Simulation summary

Within r2SCAN+SOC, trigonal SnGe2 (P-3m1) is found to have an atomic volume of 26.8 Å^3/atom.